Calculated properties

CuAmBr6 in C2/m, monoclinic
functional: r2SCAN+U+rVV10
calculated band gap: 0.00 eV